{"formula": "bare 4H-SiC(11-20)", "case": "surface Si atom (bonded to 3 C, and to O of the adsorbate; level with the adsorbate-free surface's top heavy atom) beside reacted MeOH (split into CH3O (on Si) and H (on C)), coverage 0.93 per nm²", "xc": "r2SCAN ΔSCF on r2SCAN+rVV10 geometries", "remark": "other products may be lower", "Si 2p3/2 binding energy (referenced to the vacuum level of the adsorbate-free surface, calibrated to one measured line) [eV]": 105.36, "Si 2p3/2 binding energy shift relative to the substrate peak [eV]": -0.18, "initial-state contribution to the Si 2p3/2 core-level shift relative to the substrate peak [eV]": -0.54, "final-state (screening) contribution to the Si 2p3/2 binding energy shift from the substrate line [eV]": 0.36}
{"formula": "the aqueous cleavage of the Si-Si bond of SiHF2-SiH3 (a cluster model of silicon) by OH⁻ with N(CH3)4⁺", "case": "3 further explicit waters, etchant at 1 mol/L, its parts already together, associative path", "xc": "r2SCAN-D4/SMD//B3LYP-D4", "remark": "this method missed its lab check; the change with temperature is unreliable", "base-10 logarithm of the per-bond Eyring rate in s⁻¹ at 80 °C and a pre-associated etchant concentration of 1 mol L⁻¹": 5.0}
{"formula": "an O vacancy with added N near the interface of amorphous SiO2 on amorphous InGaZnO4 (model 2)", "case": "1.3 Å into the amorphous InGaZnO4 from interface 2", "xc": "HSE06 hybrid DFT", "remark": "one site in one model", "closest-neighbor bond length of the N atom, to O, charge state +4 [angstrom]": 1.310, "IAO partial charge on N (charge state +4) [e]": 0.14}
{"formula": "the Mo vacancy on Mo/Si-terminated C11b MoSi2(103)", "case": "ideal cut", "xc": "r2SCAN meta-GGA", "remark": "not checked against measurements; may include the magnetism of the slab's underside; uses lower magnetic states in which it wasn't relaxed; this ideal face wouldn't be stable in equilibrium", "harmonic TST attempt frequency for the [010] hop [THz]": 79, "abs(ν‡), imaginary mode at the transition state, along [010] [THz]": 3.4}
{"formula": "a-HfO₂ on monolayer WSe₂", "case": "O atom (bonded to 4 Hf at 2.13 to 2.35 Å; 2.1 Å from the defect's centre; 6.3 Å into the amorphous HfO2 from the interface) at an O vacancy (charge +2; 4.2 Å into the amorphous HfO2 from the interface) in a stack", "xc": "r2SCAN ΔSCF on HSE06+D3(BJ) geometries", "remark": "atoms' shifts narrowly missed their lab check; one small model of the interface; atoms move off their sites", "O 1s BE shift vs. the same atom without the defect [eV]": 0.57}
{"formula": "α-alumina", "sg": "R3̄c, No. 167", "case": "substitutional C on the O site paired with substitutional Zr on the Al site, charge 0, spin 1/2, about C1 symmetry, nucleus: C with 3 Al at 1.92 to 2.01 Å and 1 Zr at 2.04 Å, part of the defect and with the most spin", "xc": "DD-PBE0 on HSE06 geometries", "¹³C isotropic hyperfine parameter a_iso [MHz]": 54.1, "axial component b of the carbon-13 hyperfine tensor (A∥ = a + 2b) [MHz]": 65.2, "integrated spin magnetization in the atom's Voronoi volume [electrons]": 0.743}
{"formula": "uncoated NiAl(110) substrate", "case": "ordered monolayer of the carboxylic acid C11H5F17O2 (R-COOH → RCOO* + ½ H2, R = 1H,1H,2H,2H-perfluorodecyl), molecular coverage 2.47 nm⁻², 2 per periodic cell", "xc": "rev-vdW-DF2", "remark": "this kind of calculation missed its lab check", "monolayer height, measured from the uncoated surface's highest atom to the molecules' highest atom with H omitted [angstrom]": 12.3}
{"formula": "bare Pd(111) slab", "case": "O atom (bonded to C, and to Pd of the surface) of intact adsorbed HCOOH, coverage 0.95 × 10¹⁴ cm⁻²", "xc": "r2SCAN+rVV10", "O–C bond length [angstrom]": 1.22, "O–Pd bond length to the surface [angstrom]": 2.20, "Δz above the uppermost heavy atom of the adsorbate-free surface [angstrom]": 2.3}